DFT results

Calculations on a neutral Ga interstitial in YPd5Ga (P4/mmm) (28-atom cell, from the pure elements) with HSE06 (remark: doubtful: it includes the strain energy of another functional's geometry) yield a formation energy E_f of -2.1 eV.
With r²SCAN+SOC, we obtain for the Hf_i^{0} defect in Bi2Hf3Pd4Sb2 (Fmm2) (33-atom supercell, referenced to the pure elements) (remark: doubtful: it includes the strain energy of another functional's geometry) a formation energy E_f of 1.1 eV.
Calculations on the V_Pd^{0} defect (site 1 of 5) in Ag3GePd12 (P4/mmm) (32-atom supercell, referenced to the pure elements) with SOGGA11 (remark: doubtful: it includes the strain energy of another functional's geometry) yield a formation energy E_f of 0.9 eV.
With r2SCAN, we obtain for the Ni_Co^{0} defect (next to 8 Co and 4 Fe) in Co5Fe2Ni (I4/mmm) (32-atom supercell, referenced to the pure elements) a formation energy E_f of -0.1 eV.
With rMS-RPBEl, we obtain for the V_Ga^{0} defect (site 4 of 4) in AlAsGa2P2 (Pmm2) (24-atom supercell, referenced to the pure elements) (remark: doubtful: it includes the strain energy of another functional's geometry) a formation energy E_f of 4.5 eV.
Calculations on a neutral S-on-Se antisite (site 2 of 3) in TaW3S2Se6 (P-6m2) (48-atom cell, from the pure elements) with r²SCAN+D3(BJ) yield a formation energy E_f of -0.5 eV.
With r2SCAN, we obtain for a neutral Te vacancy (next to 2 Cd and 2 Zn) in Cd5ZnSe4Te2 (Cm) (36-atom cell, from the pure elements) a formation energy E_f of 2.7 eV.
Calculations on the Pd_Cu^{0} defect in Ca2CuPd2 (Immm) (30-atom supercell, referenced to the pure elements) with r2SCAN yield a formation energy E_f of -0.6 eV.
Calculations on the V_Ge^{0} defect (site 1 of 5) in AlGe7Zr4 (C2) (48-atom supercell, referenced to the pure elements) with r²SCAN+SOC (remark: doubtful: it includes the strain energy of another functional's geometry) yield a formation energy E_f of 2.3 eV.
With PET-OMAD-S (machine-learned potential), we obtain for the Si_Te^{0} defect in a sheet of Si2Te (supercell size: 24 atoms, chemical potential limit: Si-rich) a formation energy E_f of 1.3 eV.
Calculations on the V_Hf^{0} defect in GaHf2Pt9 (P4/mmm) (24-atom supercell, referenced to the pure elements) with r²SCAN+SOC (remark: doubtful: it includes the strain energy of another functional's geometry) yield a formation energy E_f of 5.6 eV.
Calculations on the V_In^{0} defect in AlInIr6 (P4/mmm) (32-atom supercell, referenced to the pure elements) with r2SCAN yield a formation energy E_f of 2.2 eV.